| Compound | Method | Remark | ΔrH(298 K) [kJ mol⁻¹] |
|---|---|---|---|
| formation of MoO2Br and HBr from MoO2Br2 and a free H atom via gas-phase abstraction | PW6B95-D3(BJ)//ωB97X-D3(BJ) | the same calculation in ωB97M-V missed its lab check on transition metals' reaction enthalpies | -13.1 |